Mo-site Cr in free-standing 2H-MoTe₂ single layer; HSE06 (remark: such sites, shapes and spins missed their lab check); nearest-neighbor Cr–Te distance in charge state -2: 2.67 Å; q_Bader(Cr), charge state -2: 0.89 e
rhombohedral Sb2Te3 in R-3m, interstitial Cr; r2SCAN+rVV10; shortest Cr–Te bond length, q = +1: 2.86 Å